Simulation summary

HSE06-D3(BJ)//r2SCAN+rVV10 with a ωB97M-V cluster correction run on (101) surface of α-cristobalite SiO2 with 4.9 fluorine atoms per square nanometer, etch step (*O)SiF3 + COF2(g) → *OCOF + SiF4(g) (COF2 breaking the last Si-O back bond; once the site has reacted with 2 HF), periodic slab with a lateral area of 1.63 nm² (remark: not checked against measurements; a better way to the gas may need less) finished: desorption energy of the gas-phase product = 0.28 eV
HSE06-D3(BJ)//r2SCAN+rVV10 run on Si(111), with one F on each top Si atom, etch step (*Si)3Si• + Br2(g) → (*Si)3SiBr + Br(g) (the dangling bond taking Br from Br2), 1.15 nm² cell (remark: not checked against measurements) finished: E_des of the gaseous product = 0.22 eV